{"compound": "zinc-blende AlP", "space_group": "F4̄3m, no. 216", "system": "(110) facet, 7.7 Å slab", "method": "DFT-PBEsol", "surface energy [J/m2]": 1.0}
{"compound": "Si2CSn", "space_group": "I-42d", "method": "DFT (LDA)", "formation energy [eV/atom]": 0.3}
{"compound": "ordered W₀.₅Mo₀.₅B₂", "space_group": "R3m, no. 160", "method": "MS2", "remark": "doubtful: it includes the strain energy of another functional's geometry", "formation energy [eV/atom]": -0.3}
{"compound": "TaW2", "space_group": "Fmmm", "system": "under -1.2% of biaxial strain in the (001) plane ({110} on the underlying cubic axes)", "method": "DFT-PBEsol", "density of states within about 0.4 eV of the Fermi level [states/eV per atom]": 0.490}